Simulation summary

With DFT-PBEsol, we obtain for monoclinic N3 P1 W2 (space group No. 8) a mean N NN distance of 1.537 Å and a mean P NN distance of 1.629 Å.
With DFT-PBEsol, we obtain for monoclinic As2 B3 Ga3 N4 (space group No. 8) a mean N NN distance of 1.597 Å and a mean As NN distance of 2.108 Å.
With DFT-PBEsol, we obtain for monoclinic As1 B1 Ga1 N1 (space group No. 8) a mean N NN distance of 1.566 Å and a mean As NN distance of 2.146 Å.